{"compound": "InGaZnO₄ in the amorphous phase", "system": "In atom (bonded to 5 O; 3.23 Å from the defect) at an O vacancy (charge +2; the missing O was bonded to 1 In, 1 Ga and 1 Zn; nearest metals In at 2.2 Å, Ga at 2.4 Å, Zn at 2.7 Å, Zn at 2.8 Å and In at 3.2 Å)", "method": "HSE06 on r2SCAN geometries", "remark": "such values missed their lab check, which had only other elements; a learned potential made the glass", "nuclear quadrupole interaction constant C_Q(¹¹⁵In) [MHz]": -237}